First-principles data

Compound; Space group; Method; Result; experimental value
rhombohedral Ni3Fe; R-3m, no. 166; r²SCAN; "magnetisation 1.32 T; spin polarisation at Fermi level -67 %"; Ni3Fe (Cu3Au (L1_2) type, ordered, Pm-3m): saturation magnetisation = 1.265 T (298 K)
triclinic Ru2MgO8; P1, no. 1; r2SCAN+rVV10; magnetisation 0.13 T; -
Sr2MnO3Cl; P4/nmm; r2SCAN+U; "magnetisation 0.42 T; spin polarisation at Fermi level 100 %"; -
HfZrFeCu; F-43m; r²SCAN; "magnetisation 0.055 T; spin polarisation at Fermi level -2 %"; -
monoclinic UCeK2S4; P2/m, no. 10; r2SCAN+rVV10; "magnetisation 0.21 T; spin polarisation at Fermi level 100 %"; -
trigonal VLi2K3F8; P-3m1, no. 164; r2SCAN+U; magnetisation 0.12 T; -
tetragonal Co2BaP2; I4/mmm, no. 139; r²SCAN; "magnetisation 0.14 T; spin polarisation at Fermi level 41 %"; -
monoclinic IrAgLiF6; C2/c, no. 15; r²SCAN; magnetisation 0.095 T; -